DFT results

TaWMo3 [No. 8], -3.6% biaxial strain parallel to (001)
functional: MACE-MPA-0 (machine-learned potential)
E_strain: 60.63 meV atom⁻¹
mean in-plane normal stress in the tension-positive convention: -17.56 GPa

Ba2ReNiO6 [No. 225], keeping the Ba2UNiO6 lattice
functional: PBEsol+DMFT
largest paramagnetic-state d-shell local moment at long times: 1.923 μB
largest instantaneous d-electron local moment: 1.951 μB

Pt2Al3 [No. 164], [11-20] axis strained uniaxially by -1%
functional: r2SCAN meta-GGA
electronic DOS in a window of about ±0.2 eV centered on the Fermi energy: 0.164 states/eV per atom
E_strain: 1.041 meV atom⁻¹
uniaxial normal stress (compression negative): -2.068 GPa

C4H9NO2Se [No. 2], [010] axis strained uniaxially by +0.5%
functional: r²SCAN+D3(BJ)+SOC
computed band gap E_g: 4.26 eV

Pt5ZnAl2 [No. 65]
functional: r2SCAN meta-GGA
reflectance at 589 nm: 56.49 %
real part of the complex refractive index at 589 nm: 3.757
Im(ñ) at 589 nm: 3.451
real part of the complex refractive index at 193 nm: 1.961
Im(ñ) at 193 nm: 1.688

Pt2NiSi2 [P3m1]
functional: r2SCAN meta-GGA
remark: doubtful
cell parameter along the c axis: 12.38 Å

SrPbCu4O6 [No. 12]
functional: rSCAN
remark: doubtful: it includes the strain energy of another functional's geometry
formation energy: -1.19 eV per atom

CoTeI [P21/m]
functional: r²SCAN+rVV10
bulk elastic modulus: 31 GPa

Cs2AgCl [No. 63]
functional: SevenNet-0 (machine-learned potential)
remark: without LO-TO splitting
highest Γ-point phonon frequency: 154 cm-1

Ni3CuInBi [No. 156]
functional: r2SCAN meta-GGA
electronic DOS in a window of about ±0.2 eV centered on the Fermi energy: 0.453 states/eV per atom

Pt2CuAl [No. 65]
functional: HSE06 hybrid DFT
formation energy: -0.81 eV per atom

TiNb2Mo3 [No. 65]
functional: DFT (PBEsol)
computed band gap E_g: 0.00 eV

HfTaCN [No. 156], keeping the HfMoCN lattice
functional: vdW-DF-C09
computed band gap E_g: 0.00 eV

Ta2Mn3Co [R-3m]
functional: SevenNet-0 (machine-learned potential)
lowest zone-centre optic mode frequency (negative when imaginary): 52.77 cm-1

double perovskite LiLa2RuO6, +2.4% biaxial strain parallel to (001)
functional: HSE06 hybrid DFT
computed band gap E_g: 2.29 eV

Zr3CO [No. 148]
functional: r2SCAN meta-GGA
electronic DOS in a window of about ±0.2 eV centered on the Fermi energy: 0.407 states/eV per atom